With RPBE//r2SCAN+rVV10, we obtain for the reaction Hf(CH3)3* + F* + CH4(g) → Hf(CH3)4* + HF(g) at a top Hf atom (originally bonded to 6 F) on HfF4 surface with (100) orientation (periodic surface cell, 1.52 nm² in area) (remark: not checked against measurements) an energy of reaction for ligand uptake of 3.12 eV.